According to optB88-vdW//rev-vdW-DF2, the reaction step from MoO2Br2* and BH2* to MoO2Br* and BH2Br* on the Mo(110) facet (remark: the same calculation in rev-vdW-DF2 missed its lab check) has an activation barrier from reactants adsorbed at infinite separation of 1.04 eV.
At the rev-vdW-DF2 level, the reaction Ru(tmm)(CO)3* + O* → Ru(tmm)(CO)2* + CO2* on Ru(0001) precovered with 5.0 O per nm² (1.59 nm² cell, tmm: trimethylenemethane) (remark: this method missed its lab check on clean surfaces' barriers) shows an activation barrier from reactants adsorbed at infinite separation of 1.34 eV.